{"formula": "previously adsorbate-free (10-10) face of AlN loaded with 3.2 HCl per square nanometer", "case": "reaction HCl(g) → HCl(surface, split or whole), 0.93 nm² surface cell", "xc": "RPBE//r2SCAN+rVV10", "remark": "not checked against measurements", "cumulative average reaction energy up to this coverage, starting from zero [eV]": -2.90, "mean energy of reaction for raising the coverage from 2.2 per nm² to this value [eV]": -2.59}
{"formula": "fcc Cu bicrystal with an asymmetric 52.2° Σ75 boundary (3 -4 0)∥(2 -11 10) and interstitial N at the boundary", "case": "site ranked 82 of 90 by stability with a machine-learned interatomic potential (1 = most stable), 1.04 solute atoms/nm²", "xc": "RPBE", "remark": "not checked against measurements", "segregation energy vs. lowest-energy bulk site in Cu (E_seg < 0: bound) [eV]": 0.02}
{"formula": "C2H5 + O → CH3CH + OH reaction with all species adsorbed on Ru(10-11)", "xc": "harmonic transition-state theory on optB88-vdW//rev-vdW-DF2", "remark": "the same calculation in rev-vdW-DF2 missed its lab check on barriers", "log10 of the forward reaction rate per site in s⁻¹ at unit coverages and 200 °C": 1.2, "log10 of the forward reaction rate per site in s⁻¹ at unit coverages and 300 °C": 3.3, "log10 of the forward reaction rate per site in s⁻¹ at unit coverages and 400 °C": 4.8, "common logarithm of the rate constant of the back reaction in s⁻¹ per site, at 300 °C and unit coverages": 3.7}
{"formula": "bare tetragonal SrTiO3(001), TiO2-ended", "case": "etch step Cl2(g) → Cl (on 1 O and 1 Ti) + Cl (on 1 Ti) (Cl2 breaking its Cl-Cl bond), 1.21 nm² cell", "xc": "r2SCAN+rVV10", "ZPE(TS) − ZPE(adsorbed state) [eV]": 0.00, "zero-point correction to the apparent activation barrier, measured from the separated reactants [eV]": 0.03, "ZPE correction to the adsorption energy before reaction [eV]": 0.03, "zero-point energy correction to the reaction energy, from separated reactants to product [eV]": 0.04}
{"formula": "amorphous Si2N2O surface with 1.7 NH2/nm², 3.4 OH/nm² and 3.4 NH/nm²", "case": "etch step (*NH)2(*O)Si(OH) + HF(g) → (*NH)2SiF(OH) + *OH (HF breaking the Si-O back bond, with a neighbouring group of the surface as the proton's relay), central Si with r(Si–O) = 1.62, 1.66 Å and r(Si–N) = 1.70, 1.73 Å before reaction, scissile bond 1.66 Å, A_cell = 1.18 nm²", "xc": "HSE06-D3(BJ)//r2SCAN+rVV10", "remark": "one patch of a glass that a learned potential made; one site of one small amorphous model; the saddle covers only a later part of the step; the surface is metastable, as it has a lower form", "calculated band gap of the thin slab at the transition state, including surface states [eV]": 5.13}
{"formula": "one H2 molecule on free-standing monolayer 1H-MoS2 with one Mo vacancy", "xc": "rev-vdW-DF2 on r2SCAN+rVV10 geometries", "remark": "r2SCAN+rVV10 missed its lab check on the few such cases measured; one such state, which may not be the lowest", "energy relative to the free gas (dissociated and chemisorbed) [eV]": -0.84}
{"formula": "hexagonal cuprous phosphide", "xc": "rev-vdW-DF2", "phonon cutoff frequency ν_max, excluding LO–TO splitting [cm^-1]": 326, "phonon zero-point energy [eV per atom]": 0.029, "molar vibrational entropy at 298 K (per mole of formula units) [J/(mol K)]": 151.8}
{"formula": "β-Si3N4", "sg": "P63/m", "case": "O on N's site next to a vacancy of Si, charge -3, on the N site with 3 Si at 1.73 Å, atom: N with 2 Si at 1.61 to 1.62 Å, 1.9 Å from the defect", "xc": "PBEsol ΔSCF on r2SCAN geometries", "remark": "such values missed their lab check", "ΔEB(N 1s) relative to the same site in the perfect lattice [eV]": -3.95, "ΔEB(N 1s) relative to the perfect-crystal N site average [eV]": -3.86}
{"formula": "tetragonal Zr2Cu", "sg": "#139", "case": "DFT-r2SCAN optimised crystal structure", "xc": "r2SCAN", "remark": "the lattice has imaginary phonons at 295 K in one or more functionals", "average Fermi velocity [×10⁵ m/s]": 4.87}
{"formula": "amorphous HfO2 with 6.7×10¹⁴ OH/cm²", "case": "reaction O-[C6H15Si]* + HfCp(NMe2)3 → O-Hf(C5H5)(NMe2)2* + [C6H15Si]NMe2 (HfCp(NMe2)3 = (cyclopentadienyl)tris(dimethylamido)hafnium) at a full inhibitor layer of butyl(dimethylamino)dimethylsilane (bound by SiMe2(nBu)(NMe2) + H* → SiC6H15* + C2H7N; 2.5 per nm²), 1.19 nm² periodic slab, gas held at 10 Pa", "xc": "transition-state theory on ωB97M-V//r2SCAN+rVV10", "remark": "not checked against measurements; from a constrained structure, not a true saddle; one patch of a glass that a learned potential made; the final products' energy is unknown; with estimated vibrations", "log10 of the site-normalized net reaction rate in s⁻¹ at 150 °C, with competing channels neglected": -46.4, "log10 of the site-normalized net reaction rate in s⁻¹ at 250 °C, with competing channels neglected": -38.9, "log10 of the site-normalized net reaction rate in s⁻¹ at 350 °C, with competing channels neglected": -33.8}
{"formula": "amorphous ZrO2", "case": "one Ar atom, at one cell's lowest site, centred 2.31 Å from the nearest atom of the undisturbed glass, closest contact Ar to O 2.50 Å, at rest", "xc": "r2SCAN+rVV10", "remark": "a learned potential made the glass; bonds of the glass change", "highest harmonic frequency from the guest-only partial Hessian [cm^-1]": 270, "2nd highest harmonic eigenfrequency of the guest with the glass immobilised [cm^-1]": 200, "3rd highest harmonic vibrational wavenumber of the guest in the rigid glass [cm^-1]": 120}
{"formula": "orthorhombic Sr2Pd2Al", "sg": "#43", "case": "DFT-r2SCAN optimised structure, c0 < a0 < b0", "xc": "r2SCAN+SOC", "average Fermi velocity [×10⁵ m/s]": 3.65}
{"formula": "zinc-blende cadmium sulphide", "case": "substitutional Fe impurity at the Cd site (Fe_Cd)", "xc": "r2SCAN with HSE06 band edges", "remark": "this method missed its lab check", "highest thermodynamically stable charge state [e]": 1, "minimum stable charge state [e]": 0.00}
{"formula": "gas-phase oxidative addition Ru(cod)(CO)2 + SiH4 → RuH(SiH3)(cod)(CO)2", "case": "cod: 1,5-cyclooctadiene", "xc": "PBE0-D3(BJ)//ωB97X-D3(BJ)", "remark": "the same calculation in ωB97M-V missed its lab check on transition metals' reaction enthalpies; the path may end in a higher isomer of the product", "enthalpy of reaction at 298 K [kJ/mol]": -123.9}
{"formula": "gaseous TaH⁻", "case": "anion of: tantalum monohydride", "xc": "ωB97M-V//ωB97X-D3(BJ)", "spin multiplicity of the lowest electronic state": 4}
{"formula": "amorphous InGaZnO_x (In/Ga/Zn molar ratio 1/3/6)", "case": "Ga atom (bonded to 4 O; 3.94 Å from the defect) at an O vacancy holding two H (charge 0; as two H on metals; the missing O was bonded to 1 Ga and 3 Zn; nearest metals Ga at 1.9 Å, Zn at 2.0 Å, Zn at 2.0 Å, Zn at 2.3 Å and Ga at 3.4 Å)", "xc": "LAK on r2SCAN geometries", "remark": "such values missed their lab check; a learned potential made the glass", "C_Q (e²qQ/h) of ⁷¹Ga [MHz]": 17.5}